First-principles data

With PBEsol ΔSCF on r2SCAN+rVV10 geometries, we obtain for a Hf atom (in C6H17HfN2O; bonded to 2 N and O, and to 2 O of the surface) of the adsorbed product of the step O-Hf(NEtMe)3* + H2O → O-Hf(NEtMe)2(OH)* + HNEtMe (earlier: Hf(NEtMe)4 binds at O-H and loses NEtMe as HNEtMe) on hydroxyl-covered monoclinic HfO$_{2}$(-111) with OH densities of 2.3 nm⁻² (terminal) and 2.3 nm⁻² (bridging) (areal coverage of 0.76 per square nanometer) (remark: its lab check passed, but had no case like this; its calibration, in a metal, may not carry over; the product may have lower forms; less sure for a transition metal in a compound) an E$_{B}$(Hf 4f7/2) (adsorbate-free surface E$_{vac}$ = 0, calibrated to one experimental line) of 20.49 eV. Calculations on a Hf atom (in C6H20HfN3O3Sn; bonded to 3 O and N, and to 2 O of the surface) of the adsorbed product of the step Hf-O-H* + Sn(NMe2)4 → Hf-O-Sn(NMe2)3* + HNMe2 (earlier: HfCl4 binds at O-H and loses Cl as HCl, then H2O replaces the grafted group's Cl with OH, releasing HCl (three times)) on α-cristobalite SiO2(101) with 4.9 single silanols per nm² (coverage 0.61 per nm²) with HSE06 ΔSCF on r2SCAN+rVV10 geometries (remark: its lab check passed, but had no case like this; its calibration, in a metal, may not carry over; the product may have lower forms; less sure for a transition metal in a compound) yield an E$_{B}$(Hf 4f7/2) (adsorbate-free surface E$_{vac}$ = 0, calibrated to one experimental line) of 22.28 eV. Calculations on a Hf atom (bonded to 4 F, and to 2 Cl of the surface) of intact adsorbed HfF4 on Cl-terminated Si(100)-(2×1) (one Cl per dimer atom) (areal coverage of 0.85 per square nanometer) with PBEsol ΔSCF on r2SCAN+rVV10 geometries (remark: its lab check passed, but had no case like this; its calibration, in a metal, may not carry over; at best metastable, as a reacted form is lower; less sure, as electrons probably drifted into a level that the hole pulls down; less sure for a transition metal in a compound) yield an E$_{B}$(Hf 4f7/2) (adsorbate-free surface E$_{vac}$ = 0, calibrated to one experimental line) of 22.51 eV. Calculations on a Hf atom (bonded to 4 Cl, and to 2 Ir of the surface) of intact adsorbed HfCl4 on bare Ir(111) (coverage 0.98 per nm²) with PBEsol ΔSCF on r2SCAN+rVV10 geometries (remark: its lab check passed, but had no case like this; its calibration, in a metal, may not carry over; less sure for a transition metal in a compound) yield a binding energy of the Hf 4f7/2 photoemission line (zero at the Fermi level, calibrated using one measured line) of 15.45 eV. With r2SCAN ΔSCF on r2SCAN+rVV10 geometries, we obtain for a Hf atom (in C6H18HfN3; bonded to 3 N, and to 2 N of the surface) of the adsorbed product of the step N-H* + Hf(NMe2)4 → N-Hf(NMe2)3* + HNMe2 on NH$_{2}$- and NH-covered beta-phase Si$_{3}$N$_{4}$(10-10) (4.5 and 4.5 per nm², respectively) (areal coverage of 0.76 per square nanometer) (remark: its lab check passed, but had no case like this; its calibration, in a metal, may not carry over; the product may have lower forms; less sure for a transition metal in a compound) an E$_{B}$(Hf 4f7/2) (adsorbate-free surface E$_{vac}$ = 0, calibrated to one experimental line) of 19.27 eV. With RPBE ΔSCF on r2SCAN+rVV10 geometries, we obtain for a Hf atom (bonded to 4 F, and to O of the surface) of intact adsorbed HfF4 on TiN(111) covered by 2/3 ML O + 1/3 ML OH, both on the N sites that continue the bulk lattice (areal coverage of 1.08 per square nanometer) (remark: its lab check passed, but had no case like this; an idealized termination; its calibration, in a metal, may not carry over; less sure for a transition metal in a compound) a binding energy of the Hf 4f7/2 photoemission line (zero at the Fermi level, calibrated using one measured line) of 17.33 eV.